formula & space group & method & volume [Å³/atom] \\
\hline
intermetallic Pd$_2$AuAgSn & No. 156 & r²SCAN-L & 19 \\